First-principles data

Compound  Space group  Case  Theory  Remark  Result
B2NP  Pmn21  -  evGW0@r2SCAN  -  computed electronic band gap 1.3 eV
In4Al3P7 (indium aluminum phosphide)  R3m  -  SOGGA11  -  average volume per atom 24 Å³/atom
YTiSe (yttrium titanium selenide)  P4/nmm  -  TM  -  average volume per atom 22 Å³/atom
strontium hexafluoroplumbate (SrPbF6)  R-3  +4.5% shear strain between [1-100] and [11-20]  DD-r2SCANH+SOC  -  computed electronic band gap 9.9 eV
Ba3Sc2ZrS9 (barium scandium zirconium sulfide)  P-3m1  -  PBEsol  -  average volume per atom 24 Å³/atom
ordered Cd0.2Hg0.4Zn0.4Te  R3m  -  LDA  doubtful: it includes the strain energy of another functional's geometry  E_f -0.2 eV per atom
NaIn2GaI4 (sodium indium gallium iodide)  P2/m  +0.75% uniaxial strain along [001]  PBEsol  without LO-TO splitting  highest Γ-point phonon frequency 130 cm⁻¹
GaInSTe2  Cc  -1.5% biaxial strain in the (001) plane  PBEsol  -  computed min. direct gap 1.102 eV
ScZrN (scandium zirconium nitride)  P-6m2  -0.75% biaxial strain in the (11-20) plane  r2SCAN  -  a 3.174 Å; lattice parameter c 10.77 Å; ρ 5.283 g/cc; avg. NN distance rNN 2.356 Å; minimum first-shell coordination distance d_min of N 2.163 Å; d_max from N to its first coordination shell 2.322 Å
Ca-Pd-Au compound Ca8Pd3Au  P422  -  r2SCAN  doubtful: the k-mesh, or the interpolation on it, may be too coarse  a 7.141 Å; lattice parameter c 6.606 Å
Al4As4CdSe  R3m  -  PET-OMat-S (machine-learned potential)  -  E_f -0.5 eV per atom
CdPbBr6  R-3  -  PBEsol  -  computed electronic band gap 0.2 eV
HgSe2TeZn2  Cm  -  r2SCAN+D3(BJ)  -  average volume per atom 26 Å³/atom
Be2CdZn2S5  R3m  -  r2SCAN  -  static dielectric constant 9
TaRuGe (tantalum ruthenium germanide)  P-6m2  -  r2SCAN  -  ρ 12.87 g/cc; avg. NN distance rNN 2.594 Å; a 4.264 Å; lattice parameter c 2.906 Å; ⟨dNN⟩ (Ta site, 14-fold coordination) 2.866 Å
Pd-Ni compound Pd2Ni  I4/mmm  -  HSE06  -  E_f -0.2 eV per atom